[PBEsol] orthorhombic Sr2NiBi (space group Pnma): bulk modulus = 36 GPa
[r²SCAN] orthorhombic NbW3Mo2 (space group Imma): bulk modulus = 279 GPa
[r2SCAN+rVV10] monoclinic InVO2F4 (space group P2/c): bulk modulus = 38 GPa
[r²SCAN] hexagonal Nd3Y2Ge3 (space group P63/mcm): bulk modulus = 67 GPa
[r2SCAN+U] monoclinic Co7IrAs16O48 (space group C2/m): bulk modulus = 170 GPa
[r²SCAN] monazite-type neodymium arsenate: bulk modulus = 116 GPa
[r2SCAN+rVV10] Cs4Sc14S21 (space group C2/m): bulk modulus = 48 GPa
[r2SCAN+rVV10] CuHg2Be2GaTe6 (space group C2): bulk modulus = 53 GPa
[r2SCAN+rVV10] monoclinic rhodium ditelluride (space group C2/m): bulk modulus = 90 GPa
[r²SCAN] Y3IrS6 (space group Ia-3): bulk modulus = 81 GPa
[r²SCAN] Mo2PS2 (space group P63/mmc): bulk modulus = 53 GPa
[r²SCAN] monoclinic HfZr3Sn4O12 (space group Pc): bulk modulus = 41 GPa
[r2SCAN+U] triclinic CsCu3Co4Mn2O12 (space group P-1): bulk modulus = 92 GPa
[r²SCAN] NaZnGe (space group P4/nmm): bulk modulus = 39 GPa
[r²SCAN] monoclinic calcium thiosilicate (space group P21): bulk modulus = 43 GPa
[r²SCAN] triclinic Li12Al13O26 (space group P1): bulk modulus = 149 GPa